DFT results

V4Cu3Ni (space group Fmm2) / r2SCAN meta-GGA (remark: doubtful: the cell and its end members may not have kept one structure) / mixing enthalpy with respect to Pmma VNi and Pmma VCu: 12.06 meV per atom